Calculated properties

[HSE06 ΔSCF on r²SCAN+rVV10 geometries] HfO2(-111) (monoclinic, hydroxylated, 2.3 terminal OH nm⁻² + 2.3 bridging OH nm⁻²), surface Hf atom (bonded to 6 O, and to Se of the adsorbate; 1.7 Å below the adsorbate-free surface's top heavy atom) beside reacted H2Se (split into HSe (on Hf) and H (on O)), θ = 0.76 nm⁻² (remark: its lab check passed, but had no case like this; other products may be lower; less sure for a transition metal in a compound): core-level Hf 4f7/2 binding-energy shift (relative to the substrate's own line) = -0.03 eV